First-principles data

| Formula | Symmetry | Case | Theory | Result |
|---|---|---|---|---|
| AuB3 | P-6m2 | - | MS-B86bl | density of states within about 0.2 eV of the Fermi energy 0.048 states/eV per atom |
| Ag3TaSSe3 | R3m | -2.25% (0001) biaxial strain | r2SCAN | a-axis lattice constant 8.445 Å; unit cell dimension c 11.27 Å; ρ 5.535 g/cc; average nearest-neighbor distance ⟨d_NN⟩ 2.449 Å; d_min(Ta–first shell) 2.312 Å; longest Ta–neighbour distance in the first coordination sphere 2.474 Å |